First-principles data

Al3 As2 In1 N2 (Cm, No. 8)
functional: MACE-MPA-0 (machine-learned potential)
remark: doubtful: it relaxed to a cell whose proportions differ from the given one's by over 8%
bulk modulus B_0: 99 GPa

γ-PdCl₂
functional: rVV10
bulk modulus B_0: 27 GPa

ScCr5 (C2/m), on the lattice of ScMo5
functional: DFT (r2SCAN)
remark: doubtful
bulk modulus B_0: 55 GPa

C8 Nb1 Si4 Ta1 W2 (Cm, No. 8)
functional: PET-OMAD-S (machine-learned potential)
bulk modulus B_0: 216 GPa